Calculated properties

Crystal; Case; Method; Remark; Result
methylated amorphous SiO2 with 2.8 Si-CH3/nm² and 1.4 OH/nm² (model of SiOCH); "reaction C-H* + RuO4 → C-(RuO4·H)* at a full inhibitor layer of bis(dimethylamino)dimethylsilane (bound by SiMe2(NMe2)2 + H* → SiC4H12N* + C2H7N; 0.7 per nm²), supercell area of 1.45 nm²"; HSE06-D3(BJ)//r2SCAN+rVV10; "not checked against measurements; one patch of a glass that a learned potential made; the slab may have a lower form"; "transition-state energy (relative to the separated reactants) 0.74 eV; activation barrier (from the adsorbed state) 1.22 eV; shift of the transition-state energy by the inhibitor (inhibited less uninhibited surface, each at its best site) 0.14 eV; reaction energy (from the separated reactants to the adsorbed products) -1.69 eV"
gas-phase dissociative ionization e⁻ + HfCl(NMe2) → Hf(NMe2)⁺ + Cl + 2 e⁻; -; r2SCAN-D4//ωB97X-D3(BJ); "not checked against measurements; the spin-orbit correction may lower a closed shell slightly too much"; thermochemical threshold energy at 0 K 11.22 eV
antipolar orthorhombic (Pbca) HfO2 co-doped with 3.12 cat.% Sc and 3.12 cat.% Nb; fully relaxed, single Hf30ScNbO64 SQS; HSE06 on r2SCAN+rVV10 geometries; not checked against measurements; "highest filled level relative to the polar Pca21 phase's (aligned at the anions) -0.13 eV; lowest empty level relative to the polar Pca21 phase's (aligned at the anions) -0.04 eV"
Si(001)-(2×1):H surface, apart from the reacting sites; "reaction Si2H5* + H* → SiH2* + SiH4(g) (elimination from an adsorbed fragment; the group's SiH3 leaves with the other site's H) at neighbouring atoms of two dimers in one row (Ge-Si2H5 and Ge-H), surface supercell of 2.36 nm²"; transition-state theory on RPBE//r2SCAN+rVV10; not checked against measurements; "log10 of the rate constant of crossing the barrier in s⁻¹ (400 °C) -3.8; log10 of the rate constant of crossing the barrier in s⁻¹ (600 °C) 0.2; log10 of the rate constant of crossing the barrier in s⁻¹ (800 °C) 2.8; log10 of the rate constant of crossing the barrier in s⁻¹ (1000 °C) 4.5"
CH3C(CH)N(ads) → CH3CN(ads) + CH(ads) on Mo(110); -; harmonic transition-state theory on RPBE//rev-vdW-DF2; -; "log10 of the forward rate constant in s⁻¹ (200 °C) 6.4; log10 of the forward rate constant in s⁻¹ (300 °C) 7.6; log10 of the forward rate constant in s⁻¹ (400 °C) 8.4; log10 of the backward rate constant in s⁻¹ (300 °C, per site at unit coverages) 0.8"
CF3CO + F⁺ + 2e⁻ channel in the electron ionization of gas-phase CF3COF; parent molecule: trifluoroacetyl fluoride; PBE0-D3(BJ)//ωB97X-D3(BJ); -; thermochemical threshold energy at 0 K 22.46 eV
surface step Al(Me-amd)(CH3)2(ads) → Al(Me-amd)(CH3)(ads) + CH3(ads) on the Al/Ni termination of NiAl(110); Me-amd: N,N'-dimethylacetamidinate; rev-vdW-DF2; this method missed its lab check; "activation barrier from the adsorbed reactant 0.24 eV; energy of the transition state relative to the gas-phase reactant -1.14 eV"
sinoite (Si2N2O); boron substitutional on silicon neighboring a vacant nitrogen site, charge -1, spin 1/2, about C1 symmetry, nucleus: B with 1 O at 1.42 Å and 2 N at 1.50 to 1.54 Å, part of the defect and with the most spin; r2SCAN on HSE06 geometries; this charge is never the stable one; "quadrupole coupling eQVzz/h of ¹¹B 1.72 MHz; net spin on the atom (in its Voronoi cell) 0.290 electrons"
CH3CH(CH2)CH3* → CH3C(CH2)CH3* + H* on the Al-terminated Al3Ti(110) surface; -; harmonic transition-state theory on RPBE//rev-vdW-DF2; -; "log10 of the forward rate constant in s⁻¹ (200 °C) 3.0; log10 of the forward rate constant in s⁻¹ (300 °C) 4.8; log10 of the forward rate constant in s⁻¹ (400 °C) 6.0; log10 of the backward rate constant in s⁻¹ (300 °C, per site at unit coverages) 7.4"
clean (0001) surface of cobalt; "Cl atom (in Cl3Hf; bonded to Hf, and to Co of the surface) of the adsorbed product of the step HfCl4 → HfCl3* + Cl*, surface coverage 1.19 nm⁻²"; RPBE ΔSCF on r2SCAN+rVV10 geometries; "its lab check passed, but had no case like this; the product may have lower forms"; core-level Cl 2p3/2 binding energy (from the Fermi level, calibrated to one measured line) 198.88 eV
unsupported 8-cation-layer Hf0.5Zr0.5O2 (100) slab cleaved from the tetragonal P42/nmc phase; indexed using lattice parameters 3.6, 3.6 and 5.2 Å, Hf planes alternating with Zr planes, 3 exchange(s) of type O → 2 F per 37 Å² on each of the two surfaces; PBEsol on r2SCAN+rVV10 geometries; "not checked against measurements; it may have no barrier to the lower form; only metastable"; "surface energy (mean of both faces, relative to the crystal and free HF and H2O at 0 K) -0.73 J/m2; energy relative to the bulk monoclinic (P21/c) phase and free HF and H2O at 0 K -104.9 meV per cation; magnitude of the difference between its faces' vacuum levels 0.60 eV"
InP (F-43m) with a substitutional carbon concentration of 1.2×10²¹ cm⁻³ (6.25% of the phosphorus sublattice); ordered doping with neutral centers, lattice parameters constrained to undoped r2SCAN+rVV10 values, excluding spin-orbit coupling; TASK on r2SCAN geometries; not checked against measurements; Fermi level below the valence band edge (undoped host with as many holes in jellium) 0.283 eV